First-principles data

According to HSE06 hybrid DFT, monoclinic InAlSc4N6 (Pm, No. 6) (remark: doubtful: it includes the strain energy of another functional's geometry) has a formation energy referenced to the P21/m phases of Sc2InN3 and Sc2AlN3 of 27.46 meV per atom.